Calculated properties

We ran PET-OMat-S (machine-learned potential) on hexagonal TaW2NbP4 (P-6m2, no. 187) and found that its lowest optical-branch frequency at the BZ center (negative for an imaginary mode) is 94.14 cm-1.